First-principles data

Compound; Space group; System; Method; Remark; Result
Hf0.5Zr0.5O2 (polar orthorhombic Pca2₁) doped with Ca on 6.25% of the cation sublattice and charge-balanced by vacancies on 3.12% of O sites; -; (001)-oriented film at 0% biaxial strain, single Hf15Zr15Ca2O62 special quasirandom structure, lowest unconstrained polarization-switching path found for 32 formula units; r²SCAN; "not checked against measurements; the path passes a structure below both polar states"; switching barrier E_b 30.5 meV per formula unit
AlSb (F-43m) with Cd on 3.12% of the Al sites (5.4×10²⁰ cm⁻³); -; periodic array of neutral dopants, at the undoped r2SCAN+rVV10 lattice, no spin-orbit coupling; TASK on r²SCAN geometries; not checked against measurements; "E_VBM − E_F 0.161 eV; Fermi level position below the conduction band minimum 2.172 eV"
amorphous phase of InGaZnO4; -; reaction Ga-O + NH3 → Ga-NH2 + H-O of one molecule with one Ga-O bond, at one 2 Å bond of the attacked GaO5 unit, selected for low transition-state energy, the leaving O bound to 2 Ga and 2 In at 93°, 100° and 121° from the bond; r²SCAN+rVV10; "this method missed its lab check on reaction energies; a learned potential made the glass; other bonds change too; the search is unsure in glasses with a metal; the attacked bond doesn't fully break"; energy of reaction from the separated gas molecule and glass, negative when energetically favored 0.12 eV
boron nitride; -; primary knock-on nitrogen atom, hexagonal BN structure, bonded to 3 B, 192-atom cell at 0 K, at r2SCAN+rVV10's lattice, kicked about 3° off [10-10], 57° from pointing at a bonded neighbour, on a line that passes 0.1 Å from the B atom 2.9 Å ahead, one trajectory after a recoil of 32.6 eV; HSE06 on r²SCAN geometries; not checked against measurements; E_stored (relaxed defect configuration) 10.32 eV
bilayer of HfSSe (Se-Hf-S from the bottom) on GaSe sliding from AbbA BaC to AbbA CbA stacking; -; site letters run upward, cations lowercase and anions uppercase, layers constrained to equal in-plane lattice constants; rev-vdW-DF2; "not checked against measurements; sensitive to the choice of valence shells"; "interlayer binding energy (in AbbA CbA stacking) 17.73 meV/Å²; sliding energy barrier out of the AbbA CbA stacking 22.38 meV per unit cell; sliding barrier per area (out of AbbA CbA stacking) 1.860 meV/Å²; barrier to interlayer sliding from the AbbA BaC stacking order 7.60 meV per unit cell; peak interlayer shear stress (out of AbbA CbA stacking) 392 MPa"
the reaction RhCp(CO)2* → Rh(cyclo[CCHCHCHCH])(CO)2* + H* on Rh(211) precovered with 11.2 H per nm²; -; 1.78 nm² cell; harmonic transition-state theory on rev-vdW-DF2; "this method missed its lab check on clean surfaces' barriers; the barrier may be too low, as DFT didn't follow the whole path; DFT didn't follow the whole path; the saddle is mainly another motion than the bond's breaking; may be too fast, as any rise to the separated fragments isn't counted"; log10 of the probability of reaction per impinging gas molecule at 300 °C, provided the layer does not block it 0.0
dissociation of Ir(cyclo[C(CH2CH2)CHCHCHCH])(COD)* into Ir(COD)* and cyclo[C(CH2CH2)CHCHCHCH]* on the Ir(100) surface; -; cod: 1,5-cyclooctadiene; harmonic transition-state theory on RPBE//rev-vdW-DF2; "an adsorbate's ring lies on the surface, and has nearly left its metal; close to its periodic image, so may depend on the cell's size; the barrier may be far too high, as the path may not begin at the reactant's lowest pose; no saddle, as the path falls straight to the products"; "log₁₀ of the forward rate constant k_f (s⁻¹) at 200 °C 10.6; log₁₀ of the forward rate constant k_f (s⁻¹) at 300 °C 10.9; log₁₀ of the forward rate constant k_f (s⁻¹) at 400 °C 11.2"
gas-phase proton-transfer reaction Mo(OH)2Cl2 + H2O → Mo(OH)3Cl + HCl; -; -; ωB97M-V//ωB97X-D3(BJ); -; "Eckart transmission coefficient for the highest-energy transition state at 100 °C 1; Eckart transmission coefficient for the highest-energy transition state at 200 °C 1; Eckart transmission coefficient for the highest-energy transition state at 300 °C 1; Eckart transmission coefficient for the highest-energy transition state at 400 °C 1"
non-crystalline In–Ga–Zn oxide with [In]:[Ga]:[Zn] = 1:2:1; -; "O atom (bonded to 1 In, 1 Ga and 1 Zn; 2.84 Å from the defect) at interstitial H (charge -1; as H on metal; nearest metals Ga at 1.7 Å, In at 2.1 Å, Zn at 3.5 Å, Ga at 3.6 Å and Ga at 3.8 Å)"; LAK on r²SCAN geometries; "such values missed their lab check; a learned potential made the glass; usually not the lowest form at this charge; includes a lasting rearrangement of the glass"; nuclear quadrupole coupling constant C_Q of ¹⁷O 4.00 MHz
trimolybdenum silicide; Pm-3n, No. 223; free-standing (110) slab, 1.12 nm thick,, 13 atomic planes, top and bottom surfaces terminated by silicon; r²SCAN; this method missed its lab check on elements' work functions; workfunction ϕ 4.59 eV
heavily magnesium-doped GaP (F-43m, 1.5×10²¹ dopant atoms/cm³ on 6.25% of the gallium sites); -; periodic dopants in the neutral charge state, lattice vectors of the r2SCAN-relaxed undoped host, spin-orbit effects omitted; r²SCAN; not checked against measurements; dopant scattering strength for holes 0.29 eV from the band edge at scattering vector 0.81 Å⁻¹, as rms matrix element times cell volume 53 eV Å³
a-Al2O3/a-InGaZn4O7 stack; -; "O vacancy with added N (charge +1; 5.3 Å into the amorphous Al2O3 from the interface; nearest its centre are N at 0.0 Å, O at 1.5 Å and Al at 1.9 Å) in a stack"; PBEsol on HSE06 geometries; "atoms' shifts narrowly missed their lab check; one small model of the interface"; "initial-state ΔBE(O 1s) due to the defect (single atom, higher ΔBE of 2 site types 3.1 Å from defect center) 0.47 eV; defect-induced initial-state ΔE_B(O 1s) for one atom at a distance of 3.2 Å from the defect center 0.22 eV; defect-induced initial-state ΔE_B(Al 2p) for one atom at a distance of 3.2 Å from the defect center 0.36 eV"
monoclinic hafnium oxide; P21/c, No. 14; pair made of the H interstitial and La substituting for Hf, lowest-energy structure taken separately for each charge; HSE; "the supercell may bias an open shell's anisotropy; not checked against measurements"; "change in defect formation energy at -1.5% volumetric strain under hydrostatic deformation, charge state +1, Fermi level at the VBM 251 meV; change in defect formation energy at +1.5% volumetric strain under hydrostatic deformation, charge state +1, Fermi level at the VBM -298 meV; formation energy at -2% (001) biaxial strain relative to the unstrained crystal, charge state +1, Fermi level at the valence band maximum 448 meV; formation energy at +2% (001) biaxial strain relative to the unstrained crystal, charge state +1, Fermi level at the valence band maximum -498 meV; strain-induced shift in formation energy for charge state q = +1 with E_F at the valence band maximum, uniaxial stress along [100], ε = -1% 15 meV; strain-induced shift in formation energy for charge state q = +1 with E_F at the valence band maximum, uniaxial stress along [100], ε = +1% -31 meV"
N vacancy plus O close to the interface between SiO2 and the (1-100) face of GaN; -; located in GaN, interface 1 at a distance of 0.5 Å; r²SCAN; "one site in one model; one charge is only metastable; the same calculation in HSE06 missed its lab check"; +1/0 CTL relative to the GaN VBM 2.54 eV
non-crystalline In–Ga–Zn oxide with [In]:[Ga]:[Zn] = 3:1:1; -; O atom (bonded to 3 In at 2.07 to 2.15 Å), pristine, quenched model 6; HSE06 on r²SCAN geometries; "such values missed their lab check; a learned potential made the glass"; nuclear quadrupole coupling constant C_Q of ¹⁷O 5.75 MHz
reaction MoO2Cl2(g) + 9 SiH2I2(g) → MoSi2(s) + 2 SiI3OH(g) + 4 SiHI3(g) + SiCl2(g) + 6 H2(g); -; -; ωB97M-V with measured sublimation enthalpies and rev-vdW-DF2's formation energy of the solid; this method missed its lab check; enthalpy of reaction at 298 K -4.76 eV